* the gas-phase oxidative addition RhH(PF3)3 + H2O → RhH2(OH)(PF3)3: transition-state theory with Eckart tunneling on ωB97M-V//ωB97X-D3(BJ) (remark: this method missed its lab check on rates; may be far slower at low pressure) base-10 logarithm of the limiting high-pressure rate constant k$_∞$ in cm³ molecule⁻¹ s⁻¹ at 100 °C -32.5, base-10 logarithm of the limiting high-pressure rate constant k$_∞$ in cm³ molecule⁻¹ s⁻¹ at 200 °C -28.6, base-10 logarithm of the limiting high-pressure rate constant k$_∞$ in cm³ molecule⁻¹ s⁻¹ at 300 °C -26.0, base-10 logarithm of the limiting high-pressure rate constant k$_∞$ in cm³ molecule⁻¹ s⁻¹ at 400 °C -24.1
* TaN in P$\bar{6}$2m, bound B–vacancy pair, with the vacancy on the N site,, B coordinated by 5 Ta, vacancy formation energy included, referenced to α-rhombohedral B and elemental N: r2SCAN+rVV10 on rescaled r2SCAN geometries (remark: not checked against measurements) solution energy E$_{sol}$ excluding zero-point energy 2.54 eV
* α-cristobalite SiO$_2$(101) surface with 4.9 single silanol groups per nm², band of the antisymmetric deformation of CH3 bonded to Si (6 modes per cell) at the reacting site before the step O-SiMe3* + [AlMe2(OiPr)]2 → O-Al2Me3(OiPr)2* + SiMe4 (earlier: SiMe3(NMe2) binds at O-H and loses NMe2 as HNMe2), simulation cell of 1.6 nm²: rev-vdW-DF2 (remark: not checked against measurements) infrared band strength per cell for out-of-plane polarisation 9.2 km/mol
* HfSiO$_4$ in I4$_1$/amd, $\mathrm{Gd_{Hf}}$ center: DD-RSH-CAM (remark: a lower state may be missing; the carriers may be the host's own; a charge may not be stable; a further charge may be stable; this method missed its lab check) most positive thermodynamically stable charge state 1 e
* Re in P6$_3$/mmc, unsupported 1.34-nm-thick nanosheet with (0001) faces, made, number of atomic layers N = 6: RPBE on rescaled r2SCAN geometries (remark: this method missed its lab check on elements' work functions) work function 4.75 eV
* otherwise clean (10$\bar{1}$0)-oriented AlN surface, reaction H2(g) + C2H5* → H* + C2H6(g) (exchange with a surface group; the molecule's H atom bonds to the surface group's C atom, and the rest of the molecule stays on the surface) at a surface Al atom, neighbouring N capped by H, 1.23 nm² simulation cell: rev-vdW-DF2//r2SCAN+rVV10 (remark: not checked against measurements) adsorption energy before reaction, E(adsorbed) − E(separated) -0.22 eV, reaction energy after desorption of the gaseous product, relative to the separated reactants -0.11 eV, energy of reaction from isolated reactants to adsorbed products, before any product desorbs -0.51 eV, product desorption energy 0.40 eV
* β-Si$_3$N$_4$ (0001) surface without adsorbates, surface N atom (bonded to 2 Si, and to C of the adsorbate; 0.3 Å below the adsorbate-free surface's top heavy atom) beside reacted Pt(MeCp)Me3 (split into C9H15Pt (on N and Si) and H (on N)), at a coverage of 0.67/nm²: r2SCAN on r2SCAN+rVV10 geometries (remark: the surface is metastable, as it has a lower form; other products may be lower) net Bader charge of the nitrogen atom in the ground state -1.90 e, net Bader charge of the core-ionized nitrogen atom, core-hole charge included -1.52 e
* Ti$_3$SiC$_2$ in P6$_3$/mmc, $\mathrm{Na_{i}}$ diffusion: PBEsol on r2SCAN geometries (remark: not checked against measurements) in-plane migration barrier, (001) plane 0.22 eV, upper bound on the barrier to 3D long-range migration, E$_m$ 6.40 eV, solution energy at the highest saddle point, relative to bulk Na 4.11 eV
* the reaction Me-amd* + CH3CH2OH* → HMe-amd* + CH3CH2O* on Co(0001), HMe-amd: N,N'-dimethylacetamidine, Me-amd: N,N'-dimethylacetamidinate: r2SCAN+rVV10//rev-vdW-DF2 (remark: not checked against measurements) reaction energy for separately adsorbed reactants and products -0.59 eV
* pristine (101) facet of anatase TiO$_2$, C atom (bonded to 2 C and N) of intact adsorbed aniline, at a coverage of 0.86/nm²: r2SCAN ΔSCF on r2SCAN+rVV10 geometries (remark: not checked against measurements) C 1s XPS chemical shift with respect to aniline in the gas phase (C bonded to N and 2 C) -0.05 eV, initial-state part of the C 1s shift (relative to C bonded to N and 2 C in gaseous aniline) 1.22 eV, final-state (screening) part of the C 1s shift (relative to C bonded to N and 2 C in gaseous aniline) -1.27 eV
* amorphous Ga-Zn oxide (Ga:Zn = 1:1), Ga atom (bonded to 4 O; 2.83 Å from the defect) at interstitial H (charge -1; as H on metal; nearest metals Zn at 1.6 Å, Zn at 2.2 Å, Zn at 2.4 Å, Zn at 2.8 Å and Ga at 2.8 Å): r2SCAN (remark: such values missed their lab check; a learned potential made the glass; usually not the lowest form at this charge; includes a lasting rearrangement of the glass) nuclear quadrupole coupling constant C_Q of ⁷¹Ga 18.6 MHz, EFG tensor asymmetry 0.70
* bilayer of GaSe-type GaInSe2 (Se-In-Ga-Se from the bottom) on GaSe-type GaInSe2 (Se-Ga-In-Se from the bottom) in AbbA CbbC stacking, site letters run upward through the stack, cations lowercase and anions uppercase: r2SCAN+rVV10 (remark: not checked against measurements; rough, as the fitted sliding curve is poor) wavenumber of the rigid-layer shear mode 11.9 cm⁻¹
* SiO$_2$/Si(001) interface, Si atom (bonded to 3 O at 1.63 to 1.65 Å and 1 B at 2.02 Å; bonded to the added B; 0.3 Å into the Si from the interface) at a Si dangling bond (backed by three Si, a model of the Pb1 centre) with B in place of the Si (charge -1; spin moment 1 μB; 1.0 Å into the Si from the interface) in a stack: HSE06 ΔSCF (remark: atoms' shifts narrowly missed their lab check; one small model of the interface; the mean of any spin-split line; the frozen core made Si's shifts 12% too large in test molecules) Si 2p binding energy shift with respect to the same atom without the defect -0.93 eV
* hydroxylated monoclinic HfO2(-111), with 2.3 terminal OH, 2.3 bridging OH and 2.3 H2O per nm², surface O atom (bonded to 2 H and Hf; donating an H bond to F; 0.2 Å below the adsorbate-free surface's top heavy atom) beside reacted hexafluorobutadiene (split into F (on Hf) and C4F5 (on O)), coverage 0.76 per nm²: HSE06 ΔSCF on r2SCAN+rVV10 geometries (remark: its lab check passed, but had no case like this; other products may be lower) O 1s BE (vs. E$_{vac}$ of the adsorbate-free surface, one-point calibration to experiment) 538.92 eV, ΔBE(O 1s) vs. the substrate peak 4.20 eV
* RuSi in Pm$\bar{3}$m, La diffusion by exchange with a vacancy, substitutional on the Ru site, paired with V_Ru: optB86b-vdW on r2SCAN geometries (remark: not checked against measurements; a lower resting form in this method isn't counted; an upper bound; activation energies built on it missed their lab check) E$_m$ (3D) 3.07 eV, highest transition-state energy among the impurity hops, referenced to the ground-state impurity–vacancy complex 0.55 eV
* (110) surface of α-PdCl$_2$, reaction Pd* + 2 Cl* + 2 HNMe2(g) → Pd vacancy + Pd(NMe2)2(g) + 2 HCl(g) at a top Pd atom (originally bonded to 4 Cl), cell area 1.55 nm²: r2SCAN+rVV10 (remark: this method missed its lab check on which materials etch) total reaction energy per atom removed 5.96 eV
* zinc-blende InP, $\mathrm{P_{In}}$ center, charge 0, C3v symmetry, local vibrational mode: the 4th highest of 6, mostly of atoms other than the defect's P, 2-fold degenerate, in a phonon gap: r2SCAN (remark: its lab check passed, but had no case like this) mode frequency (harmonic) 267 cm⁻¹
* H diffusion along the (21-31) twin boundary in hcp Ru: RPBE (remark: the same calculation in r2SCAN missed its lab check) [$\bar{1}$2$\bar{1}$$\bar{3}$] diffusion activation energy, migration plus any defect formation 0.16 eV, activation energy including any defect formation (in the plane, perpendicular to [-12-1-3]) 0.63 eV, activation energy difference relative to bulk diffusion, along the easiest direction -0.34 eV, Q$_{gb}$,min − Q$_{bulk}$ + E$_{seg}$ -0.71 eV
* isolated Cu atom adsorbed on Rh(111) covered by two pseudomorphic Co overlayers: PBEsol (remark: not checked against measurements; the adatom is metastable, as it's lower once it enters or rearranges the surface; a lower route may have been missed; the added element's arrangement is assumed) exchange-mechanism migration barrier of the adatom at the surface 0.546 eV
* HfZrO$_4$ in Pc, ($\mathrm{Ta_{Hf}}$–$\mathrm{Al_{Hf}}$) defect complex, polar orthorhombic phase, Hf and Zr in alternate (001) planes, charge -1, spin 1/2, about C1 symmetry, nucleus: Zr with 7 O at 2.02 to 2.31 Å, 3.43 Å from the atom with the most spin: HSE06 (remark: hardly checked against measurements for such a metal; the isotropic part lacks core polarization) ⁹¹Zr anisotropic hyperfine coupling constant b (A∥ = a + 2b) -0.49 MHz
* the aqueous cleavage of the Ti-N bond of Ti(NH2)3-NHTi(NH2)3 (a cluster model of a nitrogen-rich nitride of Ti) by water, 3 further explicit waters, in pure water, hydrolysis: ωB97M-V/SMD//B3LYP-D4 (remark: this method missed its lab check; includes the metal's uptake of water; the metal may hold too few waters; forms with a further bridge, which can be much lower, were left out) electronic energy of the reactant complex relative to the isolated reactants -491.8 kJ mol⁻¹, relative electronic energy of the Ti–N cleavage transition state (separated reactants as zero) -460.3 kJ mol⁻¹
* amorphous In2O3, In atom (bonded to 7 O; 3.65 Å from the defect) at an O vacancy with one H 2.1 Å away (charge -1; as H on metal; the missing O was bonded to 3 In; the metals nearest to the vacant site are In at 1.6 Å, In at 1.8 Å, In at 2.1 Å, In at 3.6 Å and In at 3.8 Å): LAK on r2SCAN geometries (remark: such values missed their lab check, which had only other elements; a learned potential made the glass; it may ionize in a larger cell; metals trap two of the electrons, and in HSE06 such forms are almost never as stable as charge +1) indium-115 quadrupolar coupling C_Q 104 MHz
* amorphous ternary oxide containing gallium and zinc in a mole ratio of 1 to 2, Zn atom (bonded to 4 O; 2.65 Å from the defect) at interstitial H (charge -1; as a hydroxyl; nearest metals Zn at 2.2 Å, Zn at 2.4 Å, Zn at 2.5 Å, Zn at 2.6 Å and Zn at 2.7 Å): r2SCAN (remark: not checked against measurements; a learned potential made the glass; metals trap two of the electrons, and in HSE06 such forms are almost never as stable as charge +1; includes a lasting rearrangement of the glass; without the cell's charged background, about 0.2 eV higher per unit of positive charge; with the core hole its sign may differ) initial-state ΔBE(Zn 1s) vs. the Zn mean in the defect-free film -0.35 eV, change in the atom's initial-state Zn 1s binding energy on introducing the defect -0.18 eV
* O_i in a-Ga-Zn-O (Ga:Zn = 2:1), avg. over sites: HSE06 (remark: a learned potential made the glass; not checked against measurements, and a related check on crystals missed; the RPA puts such levels lower in energy) (2-/0) level's depth below the conduction band minimum 1.63 eV
* otherwise clean Si(001)-2×1, with its top layer of Ge, reaction AsH2* → AsH* + H* (decomposition of an adsorbed fragment; the group's H moves to a surface Ge atom that is two bonds from its site, and its As atom bonds to a surface Ge atom that is two bonds from its site) at the two atoms of one dimer (Ge-AsH2 and Ge-H), 2.36 nm² cell: RPBE//r2SCAN+rVV10 (remark: r2SCAN+rVV10 missed its lab check on barriers; a bare dimer is flat rather than buckled in some state; a spin crossing wasn't calculated; a state with two lone dangling bonds may have a lower, spin-polarized form; its electronic state is in doubt) E$_{act}$ 1.02 eV, reverse barrier 0.65 eV
* amorphous In-Ga-Zn oxide (In:Ga:Zn = 2:1:3), In atom (with a share of the trapped electrons; neighbours O at 2.10, 2.15, 2.22 and 2.37 Å; nearest metal Zn at 2.77 Å; 1.71 Å from the defect) at an O vacancy (charge 0; the missing O was bonded to 2 In, 1 Ga and 1 Zn; nearest metals In at 1.7 Å, Zn at 1.9 Å, Ga at 2.1 Å, In at 2.7 Å and Zn at 3.7 Å): HSE06 ΔSCF on r2SCAN geometries (remark: not checked against measurements; a learned potential made the glass) ΔBE(In 3d) relative to the In mean in the defect-free film -0.47 eV
* interstitial O near the interface of Al2SiO5 on GaN(0001), 1.3 Å into the amorphous Al2SiO5 from interface 2, the N face, (000-1), of GaN against Al2SiO5, bonded to 2 Al + 1 Si at charge +2, bonded to 3 Al at charge -2, Fermi level at the VBM of GaN, against O2 molecules: HISS (remark: one site in one model; the defect moves or rebonds away from this site; not checked against measurements) E^f (q = +2) -0.61 eV, E^f (q = +1) -0.93 eV, E^f (q = 0) -0.57 eV
* Ni$_2$Si in Pnma, magnesium impurity atoms dissolved, rich limits from the elemental reference phases or the onset of spontaneous vacancy formation, neglecting secondary compound phases: PBEsol on r2SCAN geometries (remark: not checked against measurements; the whole cell distorts, so it may depend on the cell's size; this route is in doubt) activation energy for interstitial diffusion at equilibrium under Ni-rich conditions, referenced to the most stable site 5.86 eV, activation energy for interstitial diffusion at equilibrium under Si-rich conditions, referenced to the most stable site 4.94 eV
* amorphous ternary oxide containing indium and gallium in a mole ratio of 3 to 1, O atom (bonded to 2 In and 1 Ga; 3.86 Å from the defect) at an O vacancy (charge +2; the missing O was bonded to 3 In and 1 Ga; nearest metals In at 2.1 Å, In at 2.2 Å, In at 2.6 Å, Ga at 2.6 Å and In at 3.6 Å): HSE06 on r2SCAN geometries (remark: such values missed their lab check; a learned potential made the glass) ¹⁷O quadrupole coupling constant (C_Q) 5.43 MHz
* adsorbate-free MgO(100), reaction TiCl4 → TiCl3* + Cl* (dissociative adsorption), surface supercell of 1.41 nm²: r2SCAN+rVV10 (remark: the saddle covers only part of the step) R(Ti-O) in the transition-state geometry, new bond 1.94 angstrom, R(Cl-Mg) in the transition-state geometry, new bond 3.18 angstrom, TS bond length of the Ti–Cl bond that is cleaved 2.27 angstrom, ν$_i$(TS), lower bound 53 cm⁻¹
* V_O defect in the interface region of Al$_2$O$_3$ on Ge(001), lower Ge(001) face, interface 2 with a-Al$_2$O$_3$, site 6.0 Å into the Al$_2$O$_3$, bonded to 3 Al: r2SCAN (remark: one site in one model; includes a wider rearrangement of the stack; not converged with the cell's size; a lower structure may be missing; the same calculation in HSE06 missed its lab check) spacing of the (q/q−1) and (q+1/q) charge transition levels, U_eff = ε(q/q−1) − ε(q+1/q), at q = +1 0.58 eV
* TiO$_2$:Zn,H (rutile, 1 Zn_Ti + 2 H_i in 16 f.u.), stress-free P$\bar{1}$ cell, most stable ordering found, in the frame of the ideal rutile cell with a ≤ b: PBEsol on r2SCAN+rVV10 geometries (remark: this method missed its lab check; the rutile cell can't hold a distortion that may lower it) optical dielectric constant along the a axis 6.77, ion-clamped dielectric constant along b 6.84, optical-frequency dielectric constant for E ∥ c 8.07